Simulation summary

Crystal, Symmetry, Case, Method, Remark, Result
wurtzite AlN, P63mc, "interstitial Na, charge +1, no free-carrier scattering, 1e20 defects/cm³, averaged over directions", HSE06 (partly with r2SCAN force constants) + T-matrix and Boltzmann transport, the same calculation in r2SCAN missed its lab check on dopants that give free carriers; the defect's scattering is probably a little low, phonon thermal conductivity at 300 K with mean free paths limited to 20 nm by boundary scattering 28.2 W/(m·K); phonon thermal conductivity at 300 K with mean free paths limited to 100 nm by boundary scattering 62.9 W/(m·K); phonon thermal conductivity at 300 K with mean free paths limited to 1000 nm by boundary scattering 127 W/(m·K)
rearranged model of amorphous Al₂O₃ with OH termination in which fluorine replaces 0.9 OH groups per square nanometer, -, 1.11 nm² cell, r2SCAN+rVV10, one patch of a glass that a learned potential made, mean Bader charge of added F bonded to 1 Al -0.89 e; mean F-Al bond length for added F bonded to 1 Al 1.683 Å
Ge(110) surface with H termination, -, "reaction SnH4(g) + H* → SnH3* + H2(g) (exchange with a surface group; the two bonds swap partners) at a surface Ge atom, 1.36 nm² cell", transition-state theory on ωB97M-V//r2SCAN+rVV10, not checked against measurements, log10 of the gas-surface reaction rate in s⁻¹ per free site at a reactant gas pressure of 1 Torr and 300 °C -15.6; log10 of the gas-surface reaction rate in s⁻¹ per free site at a reactant gas pressure of 1 Torr and 400 °C -12.8; log10 of the gas-surface reaction rate in s⁻¹ per free site at a reactant gas pressure of 1 Torr and 500 °C -10.7; log10 of the rate coefficient in s⁻¹ for crossing the barrier out of the adsorbed state at 300 °C -7.9; log10 of the rate coefficient in s⁻¹ for crossing the barrier out of the adsorbed state at 400 °C -4.9
amorphous In-Ga-Zn-O (In:Ga:Zn = 1:3:2), -, "Zn atom (neighbours O at 1.85, 1.90 and 1.93 Å; nearest metal Ga at 3.11 Å; 2.38 Å from the defect) at interstitial H (charge +1; as a hydroxyl; nearest metals Zn at 2.4 Å, Ga at 2.4 Å, In at 2.7 Å, Zn at 3.1 Å and In at 3.1 Å)", LAK on r2SCAN geometries, such values missed their lab check; a learned potential made the glass, C_Q (e²qQ/h) of ⁶⁷Zn 52.7 MHz; asymmetry parameter of the nuclear quadrupole interaction 0.34
"first TS of the aqueous Si(OH)F₂-OSiH₃ + NH₃ reaction (Si-O bond breaking, cluster model of SiO₂)", -, "3 further explicit waters, etchant at 1 mol/L, associative path; at this point: Si-N forms", ωB97M-V/SMD//B3LYP-D4, -, bond order (Wiberg) of the Si–O linkage to the departing fragment 0.75; intrinsic atomic orbital partial charge on the central silicon atom 2.03 e; intrinsic atomic orbital (IAO) charge of the departing oxygen -1.01 e; forming-bond Si–N Wiberg index 0.12
the reaction H2* + F* → HF* + H* on Al-terminated γ-TiAl(110), -, -, RPBE//rev-vdW-DF2, not checked against measurements, "reaction energy E_rxn, non-interacting separate adsorbates 0.63 eV"
"2H-MoS₂ (monolayer, free-standing), defect: adjacent V_Mo + V_S", -, -, DFT-HSE06, such values missed their lab check, donor level (+/0) above E_v 0.12 eV; donor level (+/0) below E_c 2.10 eV; vacuum-referenced (+1/0) charge transition level -6.25 eV; acceptor level (0/−) above E_v 1.19 eV; acceptor level (0/−) below E_c 1.03 eV; vacuum-referenced (0/-1) charge transition level -5.19 eV
180° wall with an (010) wall plane in the polar o-phase (Pca2_1) of ZrO₂, -, "with the tetragonal pattern reversed and the polar layers in register, which is locally Pbca, strained across the polar axis by 0% along a and +1.5% along b", r2SCAN+rVV10, not checked against measurements, "calculated E_gap (of a single domain, on the supercell's k-mesh) 4.4 eV; calculated E_gap (with the walls, on the supercell's k-mesh) 4.3 eV; upward shift of the valence band top from its single-domain position -0.01 eV; conduction band edge relative to a single domain's -0.12 eV"
low-density a-InGaZnO₄ (ρ = 5.53 g/cm³), -, "Zn atom (bonded to 4 O at 1.90 to 2.16 Å), defect-free, quenched sample 7", HSE06 on r2SCAN geometries, such values missed their lab check; a learned potential made the glass, C_Q (e²qQ/h) of ⁶⁷Zn 32.1 MHz
"Hf₀.₂₅Zr₀.₇₅O₂:Ge (Pca2₁, Ge on 3.12% of cation sites)", -, "stress-free, one quasi-random Zr24Hf7GeO64 cell", r2SCAN+rVV10, not checked against measurements, tr(ε_∞)/3 4.96
Al, Fm-3m, "under a constant hydrostatic pressure of 8 GPa, in tension along [100], other stresses relaxed, stress and strain counted from the hydrostatic state", DFT-PBEsol, past the first instability in r2SCAN, true stress σ at a tensile strain of 32.5% 20.6 GPa; true stress σ at a tensile strain of 35% 20.9 GPa; true stress σ at a tensile strain of 37.5% 21.2 GPa; true stress σ at a tensile strain of 40% 21.2 GPa; true stress σ at a tensile strain of 42.5% 21.2 GPa; true stress σ at a tensile strain of 45% 21.1 GPa
bare TiN(100), -, "surface Ti atom (bonded to 5 N, and to O of the adsorbate; 0.1 Å below the adsorbate-free surface's top heavy atom; one of 2 alike) beside intact adsorbed tBuCOOH, coverage 0.86 per nm²", PBEsol ΔSCF on r2SCAN+rVV10 geometries, "its lab check passed, but had no case like this; its calibration, in a metal, may not carry over; at best metastable, as a reacted form is lower", binding energy E_b of the titanium 2p3/2 level with respect to the Fermi energy after calibration to one experimental line 454.82 eV